Computed values

Task: estimate the PBEsol, with HSE06's band energies result for Mg2ZnO3 in Immm (carriers: electrons).
Answer: electron mobility μe along the most favorable axis, from full electron–phonon matrix elements 250 cm²/Vs, electron weighted mobility μw (mobility × DOS mass^(3/2)) 43 cm²/Vs, τm (electrons) 44 fs, thermopower magnitude at an electron density of 10¹⁸ cm⁻³ from the same model 300 uV/K, acoustic phonon contribution to electron resistivity (to the nearest 5%) 0.00 % and m*_DOS (electrons, HSE06 bands) 0.32 mₑ

Q: What does PBEsol, with HSE06's band energies give for orthorhombic Sr2Si (carriers: both)?
A: The electron mobility μe along the most favorable axis, from full electron–phonon matrix elements is 420 cm²/Vs, the electron weighted mobility μw (mobility × DOS mass^(3/2)) is 46 cm²/Vs, the τm (electrons) is 39 fs, the thermopower magnitude at an electron density of 10¹⁸ cm⁻³ from the same model is 320 uV/K, the acoustic phonon contribution to electron resistivity (to the nearest 5%) is 5 % and the m*_DOS (electrons, HSE06 bands) is 0.33 mₑ.

Q: What does PBEsol, with HSE06's band energies give for wurtzite GaN (carriers: electrons)?
A: The electron mobility μe along the most favorable axis, from full electron–phonon matrix elements is 1800 cm²/Vs, the basal-plane electron mobility (tetragonal, trigonal or hexagonal crystal) is 1800 cm²/Vs, the electron mobility along [001] (tetragonal) or [0001] (trigonal or hexagonal) is 1700 cm²/Vs, the electron weighted mobility μw (mobility × DOS mass^(3/2)) is 160 cm²/Vs, the τm (electrons) is 210 fs and the thermopower magnitude at an electron density of 10¹⁸ cm⁻³ from the same model is 260 uV/K.